Calculated properties

Crystal  Case  Theory  Remark  Result
amorphous ternary oxide containing gallium and zinc in a mole ratio of 1 to 1  Ga atom (bonded to 5 O; 3.85 Å from the defect) at interstitial H (charge -1; as H on metal; nearest metals Zn at 1.6 Å, Zn at 1.7 Å, Ga at 3.2 Å, Ga at 3.2 Å and Ga at 3.5 Å)  LAK on r2SCAN geometries  such values missed their lab check; a learned potential made the glass; usually not the lowest form at this charge; includes a lasting rearrangement of the glass  nuclear quadrupole coupling constant C_Q of ⁷¹Ga 10.6 MHz
amorphous In-Ga oxide (In:Ga = 1:1)  Ga atom (bonded to 4 O; to 5 O without the defect; 2.86 Å from the defect) at interstitial H (charge -1; as H on metal; nearest metals Ga at 1.5 Å, Ga at 2.6 Å, Ga at 2.9 Å, In at 2.9 Å and Ga at 3.0 Å)  LAK on r2SCAN geometries  such values missed their lab check; a learned potential made the glass; usually not the lowest form at this charge; includes a lasting rearrangement of the glass  nuclear quadrupole coupling constant C_Q of ⁷¹Ga 14.4 MHz
amorphous In-Ga oxide (In:Ga = 1:5)  Ga atom (bonded to 5 O; 2.42 Å from the defect) at interstitial H (charge -1; as a hydroxyl; nearest metals Ga at 2.2 Å, Ga at 2.4 Å, In at 2.7 Å, In at 3.0 Å and Ga at 3.2 Å)  r2SCAN  such values missed their lab check; a learned potential made the glass; metals trap two of the electrons, and in HSE06 such forms are almost never as stable as charge +1; includes a lasting rearrangement of the glass; the sign means little, as η is near 1  nuclear quadrupole coupling constant C_Q of ⁷¹Ga 19.9 MHz; EFG asymmetry parameter η 0.91
amorphous ternary oxide containing gallium and zinc in a mole ratio of 2 to 1  Ga atom (bonded to 5 O; 3.59 Å from the defect) at an O vacancy holding one H (charge +1; as H on metal; the missing O was bonded to 3 Ga; nearest metals Ga at 1.7 Å, Ga at 2.1 Å, Ga at 3.0 Å, Ga at 3.0 Å and Zn at 3.1 Å)  HSE06 on r2SCAN geometries  such values missed their lab check; a learned potential made the glass  nuclear quadrupole coupling constant C_Q of ⁷¹Ga 19.3 MHz
amorphous ternary oxide containing indium and gallium in a mole ratio of 1 to 2  Ga atom (bonded to 4 O; 2.78 Å from the defect) at interstitial H (charge -1; as H on metal; nearest metals Ga at 1.6 Å, In at 2.1 Å, Ga at 2.8 Å, Ga at 2.8 Å and Ga at 2.8 Å)  LAK on r2SCAN geometries  such values missed their lab check; a learned potential made the glass; usually not the lowest form at this charge  nuclear quadrupole coupling constant C_Q of ⁷¹Ga -9.8 MHz
amorphous ternary oxide containing gallium and zinc in a mole ratio of 1 to 2  Ga atom (bonded to 4 O; 3.59 Å from the defect) at an O vacancy holding two H (charge 0; as two H on metals; the missing O was bonded to 4 Zn; nearest metals Zn at 1.6 Å, Zn at 1.8 Å, Zn at 2.3 Å, Zn at 2.6 Å and Zn at 3.4 Å)  r2SCAN  such values missed their lab check; a learned potential made the glass; the sign means little, as η is near 1  nuclear quadrupole coupling constant C_Q of ⁷¹Ga 7.9 MHz; EFG asymmetry parameter η 0.96
glassy Ga2O3  Ga atom (neighbours O at 1.82, 1.83 and 1.94 Å; H at 1.55 Å; nearest metal Ga at 2.84 Å; 1.55 Å from the defect) at an O vacancy holding two H (charge 0; as two H on metals; the missing O was bonded to 3 Ga; nearest metals Ga at 1.7 Å, Ga at 2.1 Å, Ga at 2.9 Å, Ga at 3.2 Å and Ga at 3.5 Å)  HSE06 on r2SCAN geometries  such values missed their lab check; a learned potential made the glass; the sign means little, as η is near 1  nuclear quadrupole coupling constant C_Q of ⁷¹Ga 25.2 MHz; EFG asymmetry parameter η 0.98
amorphous Ga-Zn oxide (Ga:Zn = 5:1)  Ga atom (bonded to 4 O; 2.85 Å from the defect) at an O vacancy (charge 0; the missing O was bonded to 3 Ga; nearest metals Ga at 1.6 Å, Ga at 1.6 Å, Ga at 2.9 Å, Zn at 3.7 Å and Ga at 3.7 Å)  LAK on r2SCAN geometries  such values missed their lab check; a learned potential made the glass  nuclear quadrupole coupling constant C_Q of ⁷¹Ga 27.7 MHz
amorphous In-Ga-Zn oxide (In:Ga:Zn = 1:2:1)  Ga atom (bonded to 5 O; 3.73 Å from the defect) at interstitial H (charge -1; as H on metal; nearest metals In at 1.7 Å, Ga at 1.8 Å, Ga at 2.5 Å, Zn at 3.1 Å and Ga at 3.4 Å)  HSE06 on r2SCAN geometries  such values missed their lab check; a learned potential made the glass; usually not the lowest form at this charge; includes a lasting rearrangement of the glass  nuclear quadrupole coupling constant C_Q of ⁷¹Ga 10.5 MHz
amorphous In-Ga-Zn oxide (In:Ga:Zn = 3:2:1)  Ga atom (neighbours O at 1.83, 1.84, 2.06 and 2.30 Å; H at 1.59 Å; nearest metal Zn at 3.00 Å; 1.59 Å from the defect) at an O vacancy holding one H (charge -1; as H on metal; the missing O was bonded to 2 In and 2 Ga; nearest metals Ga at 1.6 Å, In at 2.1 Å, Ga at 2.2 Å, In at 2.8 Å and Zn at 3.4 Å)  r2SCAN  such values missed their lab check; a learned potential made the glass; it may ionize in a larger cell; metals trap two of the electrons, and in HSE06 such forms are almost never as stable as charge +1  nuclear quadrupole coupling constant C_Q of ⁷¹Ga 32.1 MHz; EFG asymmetry parameter η 0.52
amorphous multicomponent oxide with In, Ga and Zn cations in a mole ratio of 1:3:2  Ga atom (bonded to 4 O; 2.83 Å from the defect) at an O vacancy (charge 0; the missing O was bonded to 1 In and 2 Ga; nearest metals Ga at 1.8 Å, In at 1.8 Å, Ga at 2.8 Å, Ga at 3.3 Å and Zn at 3.3 Å)  LAK on r2SCAN geometries  such values missed their lab check; a learned potential made the glass  nuclear quadrupole coupling constant C_Q of ⁷¹Ga -13.3 MHz
amorphous multicomponent oxide with In, Ga and Zn cations in a mole ratio of 1:4:1  Ga atom (neighbours O at 1.85, 1.86, 1.89 and 1.93 Å; nearest metal Ga at 2.87 Å; 2.38 Å from the defect) at interstitial H (charge +1; as a hydroxyl; nearest metals Ga at 2.4 Å, Ga at 2.6 Å, In at 2.6 Å, Zn at 2.8 Å and In at 3.3 Å)  LAK on r2SCAN geometries  such values missed their lab check; a learned potential made the glass; includes a lasting rearrangement of the glass; the sign means little, as η is near 1  nuclear quadrupole coupling constant C_Q of ⁷¹Ga 17.8 MHz; EFG asymmetry parameter η 0.86
amorphous multicomponent oxide with In, Ga and Zn cations in a mole ratio of 2:3:1  Ga atom (with a share of the trapped electrons; neighbours O at 1.87, 1.90 and 1.94 Å; nearest metal Ga at 2.44 Å; 1.76 Å from the defect) at an O vacancy (charge 0; the missing O was bonded to 1 In and 2 Ga; nearest metals Ga at 1.7 Å, Ga at 1.8 Å, In at 2.6 Å, In at 3.2 Å and Zn at 3.5 Å)  LAK on r2SCAN geometries  such values missed their lab check; a learned potential made the glass  nuclear quadrupole coupling constant C_Q of ⁷¹Ga -24.9 MHz; EFG asymmetry parameter η 0.76
amorphous multicomponent oxide with In, Ga and Zn cations in a mole ratio of 2:1:2  Ga atom (bonded to 4 O at 1.80 to 1.88 Å), non-defective cell, melt-quench realization 6  r2SCAN  such values missed their lab check; a learned potential made the glass  nuclear quadrupole coupling constant C_Q of ⁷¹Ga -15.9 MHz; EFG asymmetry parameter η 0.50
amorphous ternary oxide containing gallium and zinc in a mole ratio of 1 to 5  Ga atom (bonded to 4 O; 3.21 Å from the defect) at an O vacancy holding one H (charge -1; as H on metal; the missing O was bonded to 4 Zn; nearest metals Zn at 1.6 Å, Zn at 1.8 Å, Zn at 2.1 Å, Zn at 2.3 Å and Zn at 3.1 Å)  LAK on r2SCAN geometries  such values missed their lab check; a learned potential made the glass; it may ionize in a larger cell; metals trap two of the electrons, and in HSE06 such forms are almost never as stable as charge +1; the sign means little, as η is near 1  nuclear quadrupole coupling constant C_Q of ⁷¹Ga 11.0 MHz
amorphous multicomponent oxide with In, Ga and Zn cations in a mole ratio of 3:1:1  Ga atom (bonded to 6 O; to 5 O without the defect; 3.98 Å from the defect) at an O vacancy with one H 2.2 Å away (charge -1; as H on metal; the missing O was bonded to 4 In; the metals nearest to the vacant site are In at 1.8 Å, In at 2.0 Å, In at 2.4 Å, In at 2.6 Å and In at 3.7 Å)  r2SCAN  such values missed their lab check; a learned potential made the glass; it may ionize in a larger cell; metals trap two of the electrons, and in HSE06 such forms are almost never as stable as charge +1  nuclear quadrupole coupling constant C_Q of ⁷¹Ga -12.0 MHz; EFG asymmetry parameter η 0.76
amorphous In-Ga oxide (In:Ga = 3:1)  Ga atom (bonded to 4 O at 1.85 to 1.90 Å), defect-free, quenched sample 8  r2SCAN  such values missed their lab check; a learned potential made the glass  nuclear quadrupole coupling constant C_Q of ⁷¹Ga 21.5 MHz; EFG asymmetry parameter η 0.11
amorphous In-Ga-Zn oxide (In:Ga:Zn = 1:3:6)  Ga atom (bonded to 4 O at 1.80 to 1.87 Å), defect-free, quenched sample 8  HSE06 on r2SCAN geometries  such values missed their lab check; a learned potential made the glass  nuclear quadrupole coupling constant C_Q of ⁷¹Ga 27.0 MHz